DFT results

PbLi2KF8 [#2] | r2SCAN meta-GGA | absolute value of the nuclear quadrupole coupling constant of lithium: 0.161 MHz | highest NQR transition frequency for Li: 0.081 MHz | Vzz(Pb): -8.91 ×10²¹ V/m² | Pb quadrupolar asymmetry parameter ηQ: 0.66
Pt2PdNi2 [#12] | r2SCAN meta-GGA | absolute value of the nuclear quadrupole coupling constant of palladium: 33.4 MHz | highest NQR transition frequency for Pd: 9.13 MHz
InNa2K3Br6 [#12] | r2SCAN+rVV10 | absolute value of the nuclear quadrupole coupling constant of indium: 24.9 MHz | highest NQR transition frequency for In: 3.98 MHz
SrMgN [Cmcm] | r2SCAN+rVV10 | absolute value of the nuclear quadrupole coupling constant of magnesium: 8.74 MHz | highest NQR transition frequency for Mg: 2.38 MHz | Vzz(N): 2.25 ×10²¹ V/m² | N quadrupolar asymmetry parameter ηQ: 0.49 | absolute value of the nuclear quadrupole coupling constant of nitrogen: 1.11 MHz | highest NQR transition frequency for N: 0.971 MHz
Cs3LaNb2O8 [P-3m1] | r2SCAN meta-GGA | absolute value of the nuclear quadrupole coupling constant of niobium: 8.15 MHz | highest NQR transition frequency for Nb: 1.36 MHz
SrPuO2Br [P21/m] | r2SCAN+U | absolute value of the nuclear quadrupole coupling constant of bromine: 26.5 MHz | highest NQR transition frequency for Br: 13.3 MHz
Al2TiMg [#123] | r2SCAN meta-GGA | absolute value of the nuclear quadrupole coupling constant of titanium: 1.47 MHz | highest NQR transition frequency for Ti: 0.315 MHz | Vzz(Al): 1.85 ×10²¹ V/m² | Al quadrupolar asymmetry parameter ηQ: 0.63 | absolute value of the nuclear quadrupole coupling constant of aluminum: 6.55 MHz | highest NQR transition frequency for Al: 1.84 MHz
LaIn3Bi2 [C2/c] | r2SCAN+rVV10 | absolute value of the nuclear quadrupole coupling constant of bismuth: 238 MHz | highest NQR transition frequency for Bi: 39.3 MHz
Pt2CoRb2Se4 [#12] | r2SCAN+rVV10 | absolute value of the nuclear quadrupole coupling constant of cobalt: 106 MHz | highest NQR transition frequency for Co: 22.3 MHz | Vzz(Se): -12.3 ×10²¹ V/m² | Se quadrupolar asymmetry parameter ηQ: 0.81
Mn2GeO4 [#55] | r2SCAN+U | absolute value of the nuclear quadrupole coupling constant of germanium: 31.7 MHz | highest NQR transition frequency for Ge: 5.11 MHz
In2CaS4 [#66] | r2SCAN meta-GGA | absolute value of the nuclear quadrupole coupling constant of indium: 204 MHz | highest NQR transition frequency for In: 32.8 MHz
CuMg4Sr [#51] | r2SCAN meta-GGA | absolute value of the nuclear quadrupole coupling constant of copper: 5.19 MHz | highest NQR transition frequency for Cu: 2.93 MHz
PdCa3Sr [#31] | r2SCAN+rVV10 | absolute value of the nuclear quadrupole coupling constant of palladium: 34.0 MHz | highest NQR transition frequency for Pd: 10.2 MHz
C3H10NI [#11] | r2SCAN+rVV10 | absolute value of the nuclear quadrupole coupling constant of iodine: 141 MHz | highest NQR transition frequency for I: 42.1 MHz
Rb2LiGaBi2 [Ibam] | r2SCAN+rVV10 | absolute value of the nuclear quadrupole coupling constant of lithium: 0.065 MHz | highest NQR transition frequency for Li: 0.037 MHz | Vzz(Ga): 1.30 ×10²¹ V/m² | Ga quadrupolar asymmetry parameter ηQ: 0.23 | absolute value of the nuclear quadrupole coupling constant of gallium: 5.38 MHz | highest NQR transition frequency for Ga: 2.71 MHz
HSO3F [#19] | r2SCAN+rVV10 | absolute value of the nuclear quadrupole coupling constant of sulfur: 13.5 MHz | highest NQR transition frequency for S: 7.62 MHz | Vzz(F): 24.7 ×10²¹ V/m² | F quadrupolar asymmetry parameter ηQ: 0.03